Sb₃Te₂ (space group R3̄m), V_Sb⁰ center (6-fold site), supercell of 65 atoms / DFT-r2SCAN / DOS near E_F (about ±0.4 eV) 0.553 states/eV per atom
Mg₉La₁₆Y₂ (space group Cm), two widely spaced dopants / BEEF-vdW / DOS near E_F (about ±0.4 eV) 1.326 states/eV per atom
Rh₅PtAl₆ (space group C2/m), Zn_Al center (next to 6 Al, 1 Pt and 7 Rh), 1 out of 18 / DFT-PBEsol / DOS near E_F (about ±0.4 eV) 0.330 states/eV per atom
BaAg₂GaSn (space group P4/nmm), Mg_Sn center, Mg doping level: 12.5% / DFT-r2SCAN / DOS near E_F (about ±0.4 eV) 0.469 states/eV per atom
SnSTe (space group C2), Sn_Te⁰ center (site 2 of 2), supercell of 24 atoms / DFT-HSE06 (remark: doubtful: the average over energy may be far from the value at the Fermi level itself, and can even change the other way) / DOS near E_F (about ±0.4 eV) 0.110 states/eV per atom
Nb₂WS₄Se₂, two-dimensional structure / GFN1-xTB (tight binding) / DOS near E_F (about ±0.4 eV) 0.863 states/eV per atom
Co₂Rh₄Ni₅ (space group P1̄) / DFT-PBEsol / DOS near E_F (about ±0.4 eV) 1.470 states/eV per atom / electron spin polarization in an energy window around E_F -20.58 % / largest local magnetic moment (spin contribution) 1.775 μ_B / energy relative to the composition-weighted average of Rh₆Ni₅ and Co₆Ni₅ in their P1̄ forms 18.69 meV/atom
Pt₂Co₂SiGe (space group P4mm), Ga_Si center, 1 out of 4 / AM05 / DOS near E_F (about ±0.4 eV) 0.962 states/eV per atom / electron spin polarization in an energy window around E_F -40.12 % / cell spin magnetic moment 4.831 μ_B / largest local magnetic moment (spin contribution) 0.935 μ_B
VPd₁₄Ga (space group P4/mmm), Ga_Pd⁰ center (site 5 of 5), supercell of 32 atoms / DFT-PBEsol / DOS near E_F (about ±0.4 eV) 0.984 states/eV per atom
YbCoIn5 (space group P4/mmm), Pb substituting for In (12-fold site), 1 in 20 / DFT-r2SCAN (remark: doubtful: the average over energy may be far from the value at the Fermi level itself, and can even change the other way) / DOS near E_F (about ±0.4 eV) 1.277 states/eV per atom
Hf₂Ti₂N (space group Cmmm) / DFT-r2SCAN / DOS near E_F (about ±0.4 eV) 0.731 states/eV per atom
D019 WIr₃ (space group P6₃/mmc), As_W center, 1 out of 6 / DFT-r2SCAN / DOS near E_F (about ±0.4 eV) 0.545 states/eV per atom